Simulation summary

antifluorite Rb2O
functional: DFT-HSE06
calculated Eg: 2.69 eV